Computed values

Crystal	Symmetry	Case	Method	Remark	Result
(001)-oriented Pd2Au4In3 surface	C2/c	7.6 Å film	DFT (PBEsol)	-	vacuum work function 4.70 eV
YCd2SbO6	R3	Sn atom occupying a Sb lattice site (SnSb), 1 in 4	PBE0	doubtful: the cell isn't fully relaxed	calculated largest gap near EF 3.245 eV; calculated energy of the lowest unoccupied state relative to the highest occupied state 0.000 eV; net spin magnetization integrated over the cell 1 μ_B; highest spin moment of any atom 0.199 μ_B
SrPdAs	P63/mmc	Cd atom occupying a Pd lattice site (CdPd), 1 in 8	DFT (PBEsol)	-	density of states within about 0.4 eV of the Fermi energy 0.492 states/eV per atom
half-Heusler LiZnAs	F-43m	(110) surface, 4.2 Å film	hybrid DFT (HSE06)	-	E_vac − E_VBM 4.54 eV